[MACE-MPA-0 (machine-learned potential)] BaCa2SiO5 (space group P-42m) (remark: doubtful: the cell and its end members may not have kept one structure): energy relative to the composition-weighted average of Ba3SiO5 and Ca3SiO5 in their P-43m forms = 69.00 meV/atom
[DFT (PBEsol)] CdZnHg2STe3 (space group Amm2, no. 38): compression modulus = 48 GPa
[MACE-MPA-0 (machine-learned potential)] Rb2TlInO4 (space group P2/m, no. 10), -2% biaxial strain in the (010) plane: volume per atom = 16.5 Å³/atom
[MACE-MPA-0 (machine-learned potential)] AlNb2C2 (space group Immm, no. 71): volume per atom = 12.5 Å³/atom
[mBEEF] ScLa2Y (space group I-4m2, no. 119): Fermi velocity averaged over the Fermi surface = 2.469 10⁵ m/s
[DFT (PBEsol)] SrNi2Zn3 (space group P6/mmm, no. 191): average DOS within approximately ±0.2 eV of the Fermi level = 0.530 states/eV per atom, Hill-averaged shear modulus GH = 43.17 GPa, aggregate Young's modulus Y (VRH) = 111.9 GPa, single-crystal elastic constant C11 = 132.0 GPa, single-crystal elastic constant C12 = 49.17 GPa, single-crystal elastic constant C13 = 78.78 GPa
[HSE06 hybrid DFT] MgZn3S2Se2 (space group C2, no. 5) (remark: doubtful: it includes the strain energy of another functional's geometry): energy relative to the composition-weighted average of Mg2SSe and Zn2SSe in their I-42d forms = 6.231 meV/atom
[DFT (PBEsol)] InAl2GaBAs5 (space group Cm, no. 8): empirical-model Hv = 6.454 GPa, polycrystalline P-wave velocity = 5.223 km/s, transverse elastic wave velocity in the polycrystal = 2.985 km/s, θD^el = 354.6 K